[DFT (LDA)] MgZnSSe (space group #156): formation energy = -1.0 eV per atom